{"formula": "GeSi3", "sg": "#156", "case": "in the SnSi3 lattice", "xc": "PET-MAD-S 1.6 (machine-learned potential)", "lowest optical phonon at the zone centre (negative if imaginary) [cm⁻¹]": 70.83}